Computed values

Y2S3 (space group C2/c)
functional: HISS+SOC
calculated smallest direct gap: 3.200 eV
expt.: Y2S3 (monoclinic, P21/m): band gap = 2.58 eV

LiTiRhPb (space group F-43m)
functional: PET-OMAD-S (machine-learned potential)
atomic volume: 15.8 Å³/atom

Mg6TiO8 (space group Fm-3m)
functional: DD-RSH-CAM+SOC
calculated band gap: 7.87 eV

B3P2Bi (space group P3m1)
functional: DFT (PBEsol)
elastic stiffness coefficient c33: 310.0 GPa
elastic stiffness coefficient c44: 82.35 GPa
Poisson's ratio (Voigt–Reuss–Hill average): 0.209
polycrystalline longitudinal sound velocity: 6.531 km s⁻¹
S-wave velocity of the polycrystalline material: 3.963 km s⁻¹
ΘD (elastic): 538.2 K

ordered Sn0.75Ge0.25O2 (space group P-4m2), under 10 GPa pressure
functional: DFT (PBEsol)
lowest zone-center optical phonon frequency (negative if imaginary): 41.31 cm^-1
direction-averaged optical dielectric constant: 4.032
n_avg (long-wavelength limit, mean over directions): 2.008
refractive index difference ne − no: 0.012

Mg2Pd3In (space group R-3m)
functional: DFT (PBEsol)
average DOS within approximately ±0.2 eV of the Fermi level: 0.347 states/eV per atom
arithmetic mean of the Voigt and Reuss shear moduli: 44.26 GPa
Young's modulus (Voigt–Reuss–Hill average): 117.2 GPa
elastic stiffness coefficient c11: 172.2 GPa
elastic stiffness coefficient c12: 66.04 GPa
elastic stiffness coefficient c13: 80.72 GPa

Ir2ZnZr (space group I4/mmm)
functional: r²SCAN+SOC
atomic volume: 15.7 Å³/atom

CaLaZnSbO6 (space group Cm)
functional: DFT (PBEsol)
average nearest-neighbor distance at the 6-coordinate Sb site: 1.990 Å

Pt4GeSi (space group P4/mmm)
functional: RPA@r²SCAN
remark: doubtful: it includes the strain energy of another functional's geometry
formation enthalpy: -0.52 eV atom⁻¹

Pb6SnSe7 (space group R-3m)
functional: HSE06 hybrid DFT
volumetric mass density: 7.811 g/cm^3
nearest-neighbor distance averaged over all atoms: 3.070 Å
length of lattice vector a: 4.348 Å
lattice parameter c: 74.58 Å
average nearest-neighbor distance at the 6-coordinate Se site: 3.075 Å

Ag3Al (space group I4/mmm)
functional: RPA@r²SCAN
formation enthalpy: -0.03 eV atom⁻¹

Fr2LiTl3Cl6 (space group Amm2)
functional: r2SCAN meta-GGA
atomic volume: 37.3 Å³/atom